An O atom (bonded to 2 In, 1 Ga and 1 Zn; to 1 In, 1 Ga and 1 Zn without the defect; 3.95 Å from the defect) at interstitial H (charge -1; as H on metal; nearest metals Ga at 1.7 Å, Ga at 1.8 Å, Ga at 2.6 Å, Zn at 2.7 Å and In at 3.1 Å) in a-InGaZnO (In:Ga:Zn = 1:4:1) was studied in HSE06 on r2SCAN geometries (remark: such values missed their lab check; a learned potential made the glass; usually not the lowest form at this charge), where its ¹⁷O QCC (C_Q) equals 2.60 MHz.
Within HSE06 on r2SCAN geometries, an In atom (bonded to 6 O; 2.66 Å from the defect) at interstitial H (charge -1; as a hydroxyl; nearest metals Zn at 2.3 Å, Ga at 2.6 Å, In at 2.7 Å, In at 2.7 Å and In at 2.8 Å) in a-InGaZnO (In:Ga:Zn = 1:2:1) (remark: such values missed their lab check, which had only other elements; a learned potential made the glass; metals trap two of the electrons, and in HSE06 such forms are almost never as stable as charge +1; includes a lasting rearrangement of the glass) is found to have an indium-115 quadrupolar coupling C_Q of -283 MHz.
Ir(acac)3 adsorbed on Ir(111) precovered with 3.7 CH3 per nm² (1.61 nm² cell, acac: acetylacetonate) was studied in optB88-vdW//rev-vdW-DF2 (remark: the same calculation in rev-vdW-DF2 missed its lab check on clean surfaces), where its adsorption energy E_ads (negative = bound) equals -1.54 eV and its adsorption energy penalty vs. the clean surface (positive = weaker binding) equals 0.68 eV.
a substitutional S atom in the top layer of Mo(111) was studied in BEEF-vdW on rescaled rev-vdW-DF2 geometries (remark: the same calculation in rev-vdW-DF2 missed its lab check on pure metals), where its incorporation energy of S in place of Mo (vs. gaseous H2S less H2 for S, crystalline Mo for the removed atom) equals -2.06 eV and its segregation energy relative to the equivalent site 5.2 Å below the surface (negative if this site is favored) equals -3.70 eV.